Computed values

[r²SCAN+rVV10] a-SiO2 with a surface Si-CH3 concentration of 4.1 × 10¹⁴ cm⁻², etch step (*O)3Si(CH3) + H2O(g) → (*O)3Si(OH) + CH4(g) (H2O replacing CH3), at the Si that starts bonded to O at 1.61, O at 1.64, O at 1.66 and C at 1.84 Å, whose 1.84 Å bond breaks, 1.45 nm² cell (remark: one patch of a glass that a learned potential made; one site of one small amorphous model; charges from the smooth valence density): QTAIM charge of the reacting Si atom in the transition state = 3.17 e, QTAIM charge of the reacting C atom in the transition state = -0.58 e, QTAIM charge of the reacting O atom in the transition state = -1.37 e, QTAIM charge of the reacting H atom in the transition state = 0.53 e